First-principles data

Calculations on Lu_Pd (site 1 of 2) in TiAl3-type Pd3In (4.17% Lu substitution) with MS-PBEl yield a density of electronic states g(E) within roughly 0.4 eV on either side of the Fermi level of 0.450 states/eV per atom.